Crystal & Symmetry & Method & Result \\
\hline
tetragonal Co4RhAl5 & P4/mmm & r²SCAN with spin–orbit coupling & magneto-crystalline anisotropy energy density K_MCA -0.067 MJ/m³; magnetic anisotropy energy (MAE) -0.012 meV per magnetic atom \\
orthorhombic YMnAlS4 & Imma & r²SCAN with spin–orbit coupling & magneto-crystalline anisotropy energy density K_MCA 0.030 MJ/m³ \\
Ti3VGa2 & P-3m1 & r²SCAN with spin–orbit coupling & magneto-crystalline anisotropy energy density K_MCA -0.0048 MJ/m³; magnetic anisotropy energy (MAE) -0.0028 meV per magnetic atom \\
monoclinic Ni4RuPt3 & C2/m & r²SCAN with spin–orbit coupling & magneto-crystalline anisotropy energy density K_MCA 4.42 MJ/m³; magnetic anisotropy energy (MAE) 0.57 meV per magnetic atom; μ₀H_a 16 T; magnetic hardness parameter √(K/(μ₀M_s²)) 3.43; BH_max limit 94 kJ/m³ \\
rhombohedral Y3MnAu5 & R-3 & r²SCAN with spin–orbit coupling & magneto-crystalline anisotropy energy density K_MCA 0.44 MJ/m³; magnetic anisotropy energy (MAE) 0.52 meV per magnetic atom \\
tetragonal Li2SrCoO4 & I-42m & r²SCAN with spin–orbit coupling & magneto-crystalline anisotropy energy density K_MCA -0.038 MJ/m³; magnetic anisotropy energy (MAE) -0.022 meV per magnetic atom \\
V2Ni3Ru & Cmmm & r²SCAN with spin–orbit coupling & magneto-crystalline anisotropy energy density K_MCA 0.025 MJ/m³; magnetic anisotropy energy (MAE) 0.0037 meV per magnetic atom \\
monoclinic RaGd2F8 & C2/m & r²SCAN with spin–orbit coupling & magneto-crystalline anisotropy energy density K_MCA 0.091 MJ/m³; magnetic anisotropy energy (MAE) 0.047 meV per magnetic atom \\
trigonal TaWMn4 & P-3m1 & r²SCAN with spin–orbit coupling & magneto-crystalline anisotropy energy density K_MCA 8.31 MJ/m³; magnetic anisotropy energy (MAE) 1.1 meV per magnetic atom \\
Ni3Pd3Pt & R-3 & r²SCAN with spin–orbit coupling & magneto-crystalline anisotropy energy density K_MCA 1.56 MJ/m³; magnetic anisotropy energy (MAE) 0.30 meV per magnetic atom; μ₀H_a 7.9 T; magnetic hardness parameter √(K/(μ₀M_s²)) 2.81; BH_max limit 50 kJ/m³ \\
tetragonal VCuSn4 & P4/mcc & r²SCAN with spin–orbit coupling & magneto-crystalline anisotropy energy density K_MCA -0.11 MJ/m³; magnetic anisotropy energy (MAE) -0.087 meV per magnetic atom \\
Na2LiCrH6 & Fm-3m & r²SCAN with spin–orbit coupling & magneto-crystalline anisotropy energy density K_MCA 0.0084 MJ/m³; magnetic anisotropy energy (MAE) 0.0051 meV per magnetic atom \\
ScFe4Al8 & I4/mmm & r²SCAN with spin–orbit coupling & magneto-crystalline anisotropy energy density K_MCA -0.19 MJ/m³; magnetic anisotropy energy (MAE) -0.054 meV per magnetic atom \\
orthorhombic Ni5Ga & Cmmm & r²SCAN with spin–orbit coupling & magneto-crystalline anisotropy energy density K_MCA 0.084 MJ/m³; magnetic anisotropy energy (MAE) 0.0068 meV per magnetic atom; μ₀H_a 0.51 T; magnetic hardness parameter √(K/(μ₀M_s²)) 0.78; BH_max limit 34 kJ/m³ \\
rhombohedral NiIrPt2 & R3m & r²SCAN with spin–orbit coupling & magneto-crystalline anisotropy energy density K_MCA -1.93 MJ/m³; magnetic anisotropy energy (MAE) -0.68 meV per magnetic atom \\
CaFeRhAs2 & I-4m2 & r²SCAN with spin–orbit coupling & magneto-crystalline anisotropy energy density K_MCA 0.31 MJ/m³; magnetic anisotropy energy (MAE) 0.18 meV per magnetic atom \\
rhombohedral LaMn12C6 & R-3m & r²SCAN with spin–orbit coupling & magneto-crystalline anisotropy energy density K_MCA -0.76 MJ/m³; magnetic anisotropy energy (MAE) -0.081 meV per magnetic atom \\
trigonal RbMnGaF6 & P312 & r²SCAN with spin–orbit coupling & magneto-crystalline anisotropy energy density K_MCA -0.0086 MJ/m³; magnetic anisotropy energy (MAE) -0.0082 meV per magnetic atom \\
orthorhombic TaFeRhPt & Pmmm & r²SCAN with spin–orbit coupling & magneto-crystalline anisotropy energy density K_MCA 0.29 MJ/m³; magnetic anisotropy energy (MAE) 0.11 meV per magnetic atom; μ₀H_a 1.9 T; magnetic hardness parameter √(K/(μ₀M_s²)) 1.56; BH_max limit 30 kJ/m³ \\
Cr2ZnN & R3m & r²SCAN with spin–orbit coupling & magneto-crystalline anisotropy energy density K_MCA 0.26 MJ/m³; magnetic anisotropy energy (MAE) 0.038 meV per magnetic atom \\
orthorhombic Sc3Co4P4 & Immm & r²SCAN with spin–orbit coupling & magneto-crystalline anisotropy energy density K_MCA 0.17 MJ/m³; magnetic anisotropy energy (MAE) 0.039 meV per magnetic atom \\
orthorhombic Mn2CoRh & Imm2 & r²SCAN with spin–orbit coupling & magneto-crystalline anisotropy energy density K_MCA 0.93 MJ/m³; magnetic anisotropy energy (MAE) 0.10 meV per magnetic atom \\
orthorhombic dimanganese phosphide & Pnma & r²SCAN with spin–orbit coupling & magneto-crystalline anisotropy energy density K_MCA 0.084 MJ/m³; magnetic anisotropy energy (MAE) 0.0095 meV per magnetic atom; μ₀H_a 0.13 T; magnetic hardness parameter √(K/(μ₀M_s²)) 0.20; BH_max limit 156 kJ/m³ \\
InVSe3 & P21/m & r²SCAN with spin–orbit coupling & magneto-crystalline anisotropy energy density K_MCA 0.016 MJ/m³; magnetic anisotropy energy (MAE) 0.012 meV per magnetic atom \\